## Ruddlesden-Popper strontium orthotitanate, based on the r2SCAN crystal structure
HSE06 with spin-orbit coupling results
theoretical min. direct gap: 3.69 eV